[rev-vdW-DF2+U] rhombohedral FeVF6 (R-3, No. 148): net magnetization = 0.38 Bohr magnetons per atom
[rev-vdW-DF2] rhombohedral TiGa2In2N5 (R3m, No. 160), using the In2Ga2AlN5 cell parameters: net magnetization = 0.06 Bohr magnetons per atom
[WC] cubic Ga2FeMn (Fm-3m, No. 225): net magnetization = 0.78 Bohr magnetons per atom
[HISS] tetragonal Cr3Sr2As2O2 (I-4m2, No. 119): net magnetization = 0.38 Bohr magnetons per atom
[DFT (r2SCAN)] ErLuV2O8 (I-4): net magnetization = 0.25 Bohr magnetons per atom
[optB88-vdW] tetragonal Co2Yb (I41/amd, No. 141) (remark: 4f moments left out): net magnetization = 0.65 Bohr magnetons per atom
[DFT (r2SCAN)] orthorhombic NiPrSi2 (Amm2, No. 38): net magnetization = 0.62 Bohr magnetons per atom
[DFT (LDA)] cubic InCo3N (Pm-3m, No. 221), using the Co3PdN cell parameters: net magnetization = 0.46 Bohr magnetons per atom
[PBEsol+SOC] tetragonal MnCoCaGe2 (I-4m2, No. 119): net magnetization = 0.46 Bohr magnetons per atom
[DFT-PBEsol] tetragonal Mn2Sr2OTe2F2 (I4/mmm, No. 139), -1.5% axial strain in the [110] direction: net magnetization = 0.00 Bohr magnetons per atom
[DFT-PBEsol] rhombohedral ReCaF6 (R-3, No. 148), -2% equibiaxial strain in (11-20): net magnetization = 0.38 Bohr magnetons per atom
[OFR2] tetragonal CoFe2 (I4/mmm, No. 139), under 8 GPa: net magnetization = 2.33 Bohr magnetons per atom